DFT results

When a magnesium substitutional on germanium (MgGe) (site 2 of 3) in trigonal IrGe4 (P3121, No. 152) (1/24 substitution) is calculated with rev-vdW-DF2, the mean density of states in a window of roughly ±0.4 eV centred on E_F is 0.287 states/eV per atom.

We ran HSE06 on a (001)-oriented orthorhombic Nb11W surface (Immm, No. 71) (d_slab = 14.7 Å) (remark: doubtful: it includes the strain energy of another functional's geometry) and found that its surface formation energy is 2.38 J m⁻².

When a selenium substitutional on bromine (SeBr) in rhombohedral KSrBr3 (R-3, No. 148) (dopant: Se, 16.7%) is calculated with HSE06, the unit cell dimension a is 7.941 Å, the unit-cell parameter c is 22.18 Å, the mean distance between the dopant and its 4 nearest neighbours is 3.268 Å and the per-atom volume change ΔV/V_0 is 1.290 %.

When La2Cu2Ga (Immm) is calculated with MACE-MPA-0 (machine-learned potential) (remark: doubtful: it relaxed to a cell whose proportions differ from the given one's by over 8%), the formation enthalpy is -0.35 eV atom⁻¹.